First-principles data

Al6RhTi (P4/mmm, tetragonal) / DFT-HSE06 / computed Eg: 0.0 eV
AuCsMgTe2 (Cmme, orthorhombic), +3% (010) biaxial strain, out-of-plane dimension fixed / RS-DDH / computed Eg: 3.3 eV